half-Heusler HfNiSn (F-43m) by DFT-PBEsol → Voigt–Reuss–Hill shear modulus 84.35 GPa, Young's modulus (Voigt–Reuss–Hill average) 210.6 GPa, c11 263.9 GPa, c12 77.27 GPa, c44 78.84 GPa [measured: shear modulus 65.9 GPa (half-Heusler, isotropic polycrystal, printed as c44, RUS), Young's modulus 161.1 GPa (half-Heusler, polycrystal, hot-pressed, RUS)]
FeSi-type RuSi (P2₁3, cubic) by DFT-PBEsol → Voigt–Reuss–Hill shear modulus 111.4 GPa, Young's modulus (Voigt–Reuss–Hill average) 287.9 GPa, c11 332.1 GPa, c12 180.8 GPa, c44 144.2 GPa
K₂IF (P4/mmm, tetragonal) by DFT-PBEsol → Voigt–Reuss–Hill shear modulus 8.15 GPa, Young's modulus (Voigt–Reuss–Hill average) 20.72 GPa, max. Γ phonon freq. (computed cell) 183.3 cm⁻¹, ν_VRH 0.271, polycrystalline longitudinal sound velocity 3.104 km/s, v_t (polycrystal) 1.740 km/s
ScAlN₂ (P-4m2, tetragonal) by PET-OMAD-S (machine-learned potential) → Voigt–Reuss–Hill shear modulus 61.53 GPa, Young's modulus (Voigt–Reuss–Hill average) 164.4 GPa, c11 288.5 GPa, c12 73.20 GPa, c13 138.2 GPa, c33 225.5 GPa
NiH (Fm-3m, cubic) by PET-OMAD-S (machine-learned potential) → Voigt–Reuss–Hill shear modulus 104.9 GPa, Young's modulus (Voigt–Reuss–Hill average) 274.7 GPa, c11 353.0 GPa, c12 183.9 GPa, c44 121.2 GPa, ν_VRH 0.309
NiSn₂ (P-3m1, trigonal) by MACE-MPA-0 (machine-learned potential) → Voigt–Reuss–Hill shear modulus 8.80 GPa, Young's modulus (Voigt–Reuss–Hill average) 25.31 GPa, c11 73.04 GPa, c12 60.10 GPa, c13 61.45 GPa, c33 111.3 GPa
SiO₂ (Cc, monoclinic) by DFT-PBEsol → Voigt–Reuss–Hill shear modulus 22.85 GPa, Young's modulus (Voigt–Reuss–Hill average) 47.97 GPa, ν_VRH 0.050, polycrystalline longitudinal sound velocity 4.742 km/s, v_t (polycrystal) 3.264 km/s [measured: SiO2 (amorphous): Young's modulus 70 GPa (293 K), Poisson's ratio 0.17, transverse speed of sound 3.76 km/s; SiO2 (quartz, P3121): shear modulus 29.47 GPa (single crystal, for shear mode of quartz microbalance plate, not isotropic average), longitudinal speed of sound 5760 m/s (single crystal, thickness oscillation of piezoelectric plate)]
delafossite CuAlO2 (R-3m), at 2 GPa by PET-OMAD-S (machine-learned potential) → Voigt–Reuss–Hill shear modulus 77.17 GPa, Young's modulus (Voigt–Reuss–Hill average) 203.7 GPa, c11 306.5 GPa, c12 86.18 GPa, c13 99.27 GPa, c33 590.5 GPa